Calculated properties

GaAl3As3Sb(11-20) [P3m1, no. 156], 8.2 Å thin film; hybrid DFT (HSE06); γ_surf 0.58 J/m^2